Task: estimate the MACE-MPA-0 (machine-learned potential) result for Hf2SiGeO8 (P2/c, monoclinic) (superlattice with 2/2 periodicity).
Answer: bulk modulus 208 GPa

Task: estimate the GGA-PBEsol result for Cu2TlInSe4 (I-4, tetragonal) (superlattice with 1/1 periodicity).
Answer: calculated band gap 0.00 eV

Q: What does MACE-MPA-0 (machine-learned potential) give for Lu2NiIrAl4 (Amm2) (1 + 1 superlattice)?
A: The shear modulus (Hill average) is 54.09 GPa, the Young's modulus (Hill average) is 138.7 GPa, the highest zone-centre vibration of the computed cell is 351.2 cm⁻¹, the Poisson's ratio (Hill average) is 0.282, the longitudinal speed of sound in a polycrystal is 4.619 km/s and the transverse speed of sound in a polycrystal is 2.543 km/s.

Task: estimate the MACE-MPA-0 (machine-learned potential) result for PdPbS (Pca2_1, orthorhombic) (remark: doubtful: it relaxed to a cell whose proportions differ from the given one's by over 8%).
Answer: formation energy -0.31 eV per atom

Task: estimate the GGA-PBEsol result for WMnO4 (Cmcm) (remark: not the ground state).
Answer: magnetic moment 0.83 μB per atom

Q: What does GGA-PBEsol give for TiCrMo2C2N2 (P3m1, trigonal) (superlattice with 1/1 periodicity)?
A: The formation energy is -0.50 eV per atom.

Q: What does PET-MAD-S 1.6 (machine-learned potential) give for Ta5V5Ru2 (Pmmm) (1 + 1 superlattice)?
A: The volume is 15.3 Å³ per atom.

Task: estimate the optB88-vdW result for MoPdCo2Ge2 (P4mm, tetragonal) (remark: doubtful: it includes the strain energy of another functional's geometry).
Answer: formation energy -0.06 eV per atom